DFT results

We ran r2SCAN+U+rVV10 on CoIBr (No. 98) and found that its largest atomic magnetic moment is 2.56 μ_B, its μ_0M_s is 0.00 T and its FM stabilisation energy against the most favourable competing order is -33.4 meV per magnetic atom.
We ran r2SCAN on AlVO₄ (No. 152) and found that its net magnetization is 0.00 μB/atom.